According to HISS, Mo substituting for Al in B20 PtAl (space group P213) (1 in 16) (remark: doubtful) has a net spin magnetisation per cell of 2.126 μ_B.
At the r2SCAN meta-GGA level, In2Pd4SnSbBi2 (space group Cm) shows a formation energy per atom of -0.35 eV/atom.
At the r2SCAN0 level, tetragonal germanium nitride (space group No. 141) shows a computed largest spacing between adjacent energy levels near the Fermi level of 4.467 eV and a computed E_gap (HOMO-LUMO) of 4.467 eV.
At the HSE06 hybrid DFT level, orthorhombic Y3IrO (space group No. 63) shows a computed band gap of 0.00 eV.